HSE run on an In vacancy near the interface of Al2O3 on In0.5Ga0.5As(110), 2.6 Å into the In0.5Ga0.5As from interface 2, the lower (110) face of In0.5Ga0.5As against Al2O3, at a site bonded to 4 As (remark: one site in one model; shallow levels aren't counted; includes a wider rearrangement of the stack; the defect moves or rebonds away from this site) finished: equilibrium defect charge state across the full band gap of In0.5Ga0.5As = -1 e